Simulation summary

According to HLE16, the (11-20) surface of GaB2P2Sb (P3m1) (7.2 Å film) has a computed Eg^dir of 1.091 eV.

At the MS1 level, As substituting for Ge (4-fold site) in Ca2Pd4SnGe3 (P-4m2) (1 in 12) (remark: doubtful: it includes the strain energy of another functional's geometry) shows an energy of substitution of -0.05 eV.